Simulation summary

When an In atom (with a share of the trapped electrons; neighbours O at 2.14, 2.32, 2.46 and 2.47 Å; nearest metal Zn at 3.04 Å; 2.65 Å from the defect) at interstitial H (charge -1; as a hydroxyl; nearest metals Zn at 2.3 Å, Zn at 2.5 Å, Zn at 2.6 Å, In at 2.7 Å and Ga at 3.3 Å) in amorphous InGaZnO4 is calculated with r2SCAN (remark: not checked against measurements; a learned potential made the glass; it may ionize in a larger cell; metals trap two of the electrons, and in HSE06 such forms are almost never as stable as charge +1; without the cell's charged background, about 0.2 eV higher per unit of positive charge; with the core hole its sign may differ), the initial-state In 1s binding energy relative to the average for indium in the defect-free film is -0.02 eV and the initial-state In 1s core-level shift (CLS) from the same atom's binding energy in the pristine structure is -0.41 eV.